{"formula": "cubic Ag (111)/orthorhombic TiGe2 (010)", "xc": "r2SCAN+rVV10", "work of separation [J/m²]": 1.97, "shortest distance across [Å]": 2.55, "contact potential [eV]": -0.186}